HfO2 (Pca21), Y on Hf's site next to a vacancy of O, charge 0, spin 1/2, on the O site with 3 Hf at a mean 2.10 Å, about C1 symmetry, nucleus: O with 3 Hf at 2.02 to 2.21 Å, 4.02 Å from the atom with the most spin | HSE (remark: the electron may be partly the host's own) | isotropic hyperfine parameter a for ¹⁷O: -8.71 MHz | electron–nuclear dipolar coupling constant T for ¹⁷O (A∥ = A_iso + 2T): -2.17 MHz | quadrupolar coupling constant χ of oxygen-17: 1.78 MHz | asymmetry parameter of the electric-field-gradient (EFG) tensor: 0.43 | spin density integrated over the atom's Voronoi cell: 0.039 electrons | s-projected spin magnetization within the atom's PAW sphere: 0.001 electrons
wurtzite GaN (P63mc), Fe on Ga's site next to O on N's site, charge +1, spin 5/2, about Cs symmetry, nucleus: Ga with 4 N at 1.94 to 1.95 Å, 3.2 Å from the atom with the most spin | r²SCAN on HSE06 geometries (remark: the isotropic part lacks core polarization; in a test radical the isotropic part was over 25% off the all-electron value) | Fermi contact term for ⁶⁹Ga: 6.73 MHz | b(⁶⁹Ga) (axial hf term, A∥ = a + 2b): 1.44 MHz
reaction Ni(Me-amd)2* → Ni(CH3NC(CH3)NCH2)(Me-amd)* + H* on Al/Ni-terminated NiAl(110) precovered with 2.4 Me-amd per nm², 1.64 nm² cell, Me-amd: N,N'-dimethylacetamidinate | rev-vdW-DF2 | C–H distance in the transition state, breaking bond: 1.61 Å | ν_imag of the transition state (magnitude, slab frozen): 858 cm-1 | net Bader charge on the adsorbate in the activated complex: -2.40 e | zero-point energy contribution to the forward activation barrier: -0.17 eV
beta-gallia, Be_{Ga}–Fe_{Ga} pair, charge -1, spin 5/2, on the Ga site with 4 O at a mean 1.84 Å and the Ga site with 6 O at a mean 2.00 Å, about C1 symmetry, nucleus: Ga with 6 O at 1.92 to 2.18 Å, 2.94 Å from the atom with the most spin | HSE (remark: the isotropic part lacks core polarization) | gallium-69 hyperfine parameter along the principal axis of weakest coupling: 4.23 MHz | ⁶⁹Ga A-tensor eigenvalue of intermediate magnitude: 4.56 MHz | ⁶⁹Ga A-tensor eigenvalue of largest magnitude: 6.66 MHz
NH3* + I* -> NH2* + HI* on Mo/Si-terminated tetragonal MoSi2 (110) | harmonic transition-state theory on optB88-vdW//rev-vdW-DF2 (remark: the same calculation in rev-vdW-DF2 missed its lab check on barriers) | log10(k_f/s⁻¹) at 200 °C, per site at unit coverages: -4.7 | log10(k_f/s⁻¹) at 300 °C, per site at unit coverages: -1.8 | log10(k_f/s⁻¹) at 400 °C, per site at unit coverages: 0.3 | 300 °C reverse rate constant per site at unit coverages, log10(k/s⁻¹): 9.1
wz-ZnO with a cation-site Ca concentration of 8.33%, (0001)-oriented film at -1% epitaxial strain, biaxial, one Zn44Ca4O48 special quasirandom structure, uniform switching through the hexagonal layered (h-BN-type) phase | HSE06 on r²SCAN+rVV10 geometries (remark: not checked against measurements) | energy barrier to polarisation reversal, ΔE_b: 299.2 meV per formula unit
InAs (110) surface, otherwise clean, reaction AsH2C(CH3)3(g) + CH3* → AsHC(CH3)3* + CH4(g) (exchange with a surface group; the molecule's H atom bonds to the surface group's C atom, and the rest of the molecule stays on the surface) at a surface In atom, H adsorbed on a neighbouring As atom, 1.57 nm² slab cell | transition-state theory on rev-vdW-DF2//r²SCAN+rVV10 (remark: not checked against measurements) | log10 of the rate coefficient in s⁻¹ for crossing the barrier out of the adsorbed state at 400 °C: 5.1 | log10 of the rate coefficient in s⁻¹ for crossing the barrier out of the adsorbed state at 550 °C: 6.4 | log10 of the rate coefficient in s⁻¹ for crossing the barrier out of the adsorbed state at 700 °C: 7.3
Ir(111)-(2×2) with 0.25 ML of O in fcc sites, O atom (in C3CoNO4; bonded to C and Co) of reacted Co(CO)3(NO) (split into C2CoNO3 (on Ir) and CO (on Ir and O)), θ = 0.98 nm⁻² | r²SCAN+rVV10 (remark: other products may be lower) | bond distance R(O–C): 1.25 Å | bond distance R(O–Co): 1.91 Å | perpendicular height above the outermost heavy atom of the adsorbate-free substrate: 1.7 Å
SiH4 adsorbed on Ni/Si-terminated NiSi(111) precovered with 1.9 dmap per nm², 1.54 nm² cell, dmap: 1-dimethylamino-2-propoxide | RPBE//rev-vdW-DF2 (remark: the same calculation in rev-vdW-DF2 missed its lab check on clean surfaces; an adsorbed state may be short-lived; the layer has a lower arrangement that the search missed) | adsorbate binding energy (negative = attractive): 0.09 eV
fluorinated bixbyite In2O3(111) with 3.4 F/nm², ligand transfer F* + SiCl4 → Cl* + SiFCl3, which hands Cl to a top In atom (originally bonded to 3 O and 3 F), 1.78 nm^2 surface supercell | ωB97M-V//r²SCAN+rVV10 (remark: not checked against measurements; the reagent may bind far more strongly at the surface's O) | adsorption energy of the unreacted molecule (negative = exothermic): -0.52 eV
I transfer to the surface (Al(CH3)3I* → Al(CH3)3* + I*) on the Al-terminated Al3Ta(110) slab with a preadsorbed C layer of 8.6 atoms nm⁻², cell cross-section 1.4 nm^2 | harmonic transition-state theory on RPBE//rev-vdW-DF2 (remark: the surface itself rearranges; the layer rearranges into a lower form than its reference; an adsorbate has partly split; the layer has a lower arrangement that the search missed; counts from the reactant's rearranged layer; may include a further rebuilding of the surface; the saddle is mainly another motion than the bond's breaking) | log10 k_fwd (s⁻¹) at 200 °C: 11.1 | log10 k_fwd (s⁻¹) at 300 °C: 11.4 | log10 k_fwd (s⁻¹) at 400 °C: 11.6
Rh(hfac)(CO)2* → Rh(CO)2* + hfac* on the Rh(100) surface, hfac: hexafluoroacetylacetonate | rev-vdW-DF2 (remark: this method puts whole depositions too far uphill) | ΔE of reaction with adsorbates at infinite separation: 0.10 eV
ordered Hf0.5Zr0.5O2 (Pc), Ga_{Hf}–La_{Hf} pair, polar orthorhombic phase, Hf and Zr in alternate (001) planes, charge -1, spin 1/2, about C1 symmetry, nucleus: Zr with 7 O at 2.05 to 2.32 Å, 2.15 Å from the atom with the most spin | PBEsol on HSE06 geometries (remark: this charge is never the stable one; the isotropic part lacks core polarization) | ⁹¹Zr dipolar hyperfine term T (A∥ = a_iso + 2T): -4.15 MHz
Au at the Cu(111)/TaN(0001) coincidence interface with Ta-terminated WC-type TaN, one impurity atom per 0.66 nm², near-coincidence match of 4:3 surface cells, in-plane rotation 30°, misfit accommodated by straining TaN -0.6% and -0.6% | r²SCAN (remark: this method missed its lab check; an idealized interface, with no sites tried inside the TaN; the host has moments that may be an artifact; the conductor would break within itself first) | Rice-Wang change in work of separation per solute atom, solute on the Cu fracture surface (negative if embrittling): -0.60 eV | work of separation with solute minus that without, per area (solute on the Cu side of the fracture): -0.14 J m⁻²
reaction Co(tmeda)Cl2* → Co(tmeda)Cl* + Cl* on Si-terminated CoSi2(111) precovered with 8.1 H per nm², 1.49 nm² cell, tmeda: tetramethylethylenediamine | rev-vdW-DF2 (remark: this method missed its lab check on clean surfaces' barriers; an adsorbed state may be short-lived; it may split as it lands; the layer has a lower arrangement that the search missed; the barrier may be far too high, as the path may not begin at the reactant's lowest pose; the barrier may be far too high, as the top wasn't joined to the reactant; no saddle, as the path falls straight to the products) | barrier along the proposed path, relative to the adsorbed reactant: 0.27 eV
reaction CpH* → (Cp)* + H* on Al/Cu-terminated η2-CuAl(001) (axes b < c < a) | optB88-vdW//rev-vdW-DF2 (remark: not checked against measurements) | ΔE of reaction with adsorbates at infinite separation: 0.17 eV
a-InGaO (In:Ga = 1:5), O atom (bonded to 1 In and 2 Ga at 1.91 to 2.13 Å), sample 8, generated by quenching, no defect introduced | HSE06 on r²SCAN geometries (remark: such values missed their lab check; a learned potential made the glass) | ¹⁷O QCC (C_Q): 6.96 MHz
c-boron nitride, C_{i} center, net charge: -1, unpaired electrons: 1, free-carrier scattering omitted | HSE06 (partly with r²SCAN force constants) + T-matrix and Boltzmann transport (remark: the same calculation in r2SCAN missed its lab check on dopants that give free carriers; the defect's scattering is probably a little low; leaves out scattering by the defect's spin or reorientation; from a small supercell, whose images affect the defect strongly) | lattice thermal conductivity at 300 K for a defect concentration of 1 × 10¹⁷ cm⁻³: 903 W/m·K | lattice thermal conductivity at 300 K for a defect concentration of 1 × 10¹⁸ cm⁻³: 883 W/m·K | phononic thermal conductivity at 300 K with 1 × 10¹⁹ defects per cubic centimetre: 749 W/m·K | lattice thermal conductivity κ_L (300 K, 1e20 defects/cm³): 419 W/m·K | lattice thermal conductivity at 300 K for a defect concentration of 1 × 10²¹ cm⁻³: 167 W/m·K
C_O with added H near the a-HfO2/a-InGaZnO4 interface, within non-crystalline InGaZnO4, 6.7 Å from interface no. 1 | HSE (remark: one site in one model; includes a wider rearrangement of the stack; the passivant doesn't stay bonded at the defect; not checked against measurements) | binding energy of H relative to a free H atom (positive if bound), charge state +2 before and after binding: 2.52 eV
SiGe etching by aqueous OH⁻ plus N(CH3)4⁺ (cluster GeH(SiH3)(OH)-SiH3, Ge-Si bond broken), 3 extra explicit H2O, [preassociated etchant] = 1 M, associative alternative to the lowest-energy path found | LC-ωPBE-D3(BJ)/SMD//B3LYP-D4 (remark: this method missed its lab check; the vibrations don't confirm a saddle; ωB97M-V's barriers for Ge and SiGe are far above those from measured etch rates) | maximum Gibbs energy rise from the reactants or any minimum to a later transition state at 25 °C: 94.2 kJ/mol
borosilicate glass with four B to 15 Si (modelled as Si30B8O72), one HF molecule, at one cell's bottleneck, in a ring of 8 Si, 2 B and 10 O atoms, centred 2.1 Å from the nearest atom of the undisturbed glass, closest contact H to O 1.46 Å | r²SCAN+rVV10 (remark: not checked against measurements; the glass is a bond-switching model) | permeation activation energy E_P (maximum along the most favorable pathway through the glass, measured from the free gas): 0.14 eV | overall diffusion barrier along the optimal minimum-energy path (MEP) through the glass, referenced to the lowest-energy site: 0.67 eV | zero-point vibrational energy correction to the permeation barrier height: 0.08 eV
α-quartz silicon dioxide (P3_221), Sn_{Si}–Cu_{i} pair, charge 0, spin 1/2, about C1 symmetry, nucleus: O with 2 Si at 1.61 to 1.62 Å, 3.2 Å from the atom with the most spin | DD-PBE0 on HSE06 geometries (remark: this charge is never the stable one) | isotropic hyperfine parameter a for ¹⁷O: -35.2 MHz | electron–nuclear dipolar coupling constant T for ¹⁷O (A∥ = A_iso + 2T): -3.74 MHz | quadrupolar coupling constant χ of oxygen-17: -5.72 MHz | spin density integrated over the atom's Voronoi cell: 0.059 electrons
Al7BN8 (Cm), Ir on B's site, an ordered alloy, with the pure elements as reservoirs | HSE (remark: a hybrid suits this metal reservoir poorly; not checked against measurements) | formation energy ΔE_f with the Fermi level at the center of the bandgap: 4.11 eV | q minimizing the formation energy E_f(q) at E_F = E_g/2 above the VBM: 0.00 e | formation energy at the VBM for charge state +2: 1.11 eV | formation energy at the VBM for charge state +1: 2.31 eV | formation energy at the VBM for charge state 0: 4.11 eV | formation energy at the VBM for charge state -1: 7.10 eV
hafnium orthosilicate (I4_1/amd), N_{O} center, μ_tot(q = +5) = 0 μB, μ_tot(q = +4) = 1 μB, q = +4 in a metastable atomic configuration | HISS (remark: it has rearranged away from the named sites; the same atoms are lower as another defect; an unsure charge correction; one vibration describes it poorly; such values missed their lab check) | S (q = +5, from the q = +4 geometry): 58 | effective harmonic phonon energy of the q = +5 potential energy curve in the +5/+4 configuration coordinate diagram: 65 meV | S (q = +4, from the q = +5 geometry): 8.9 | effective harmonic phonon energy of the q = +4 potential energy curve in the +5/+4 configuration coordinate diagram: 59 meV | free-to-bound emission linewidth at 0 K (electron capture in charge state +5): 0.42 eV